When Cu on the In site in bixbyite In2O3 (Ia-3) (charge +1, spin 3/2, on the In site with 6 O at a mean 2.18 Å, about C1 symmetry, nucleus: In with 5 O at 2.09 to 2.18 Å, 3.49 Å from the atom with the most spin) is calculated with r2SCAN on HSE06 geometries (remark: the ground state is unsure; the isotropic part lacks core polarization), the Fermi contact hyperfine parameter a of ¹¹⁵In is -82.2 MHz and the b(¹¹⁵In) (A∥ = a + 2b) is 0.86 MHz.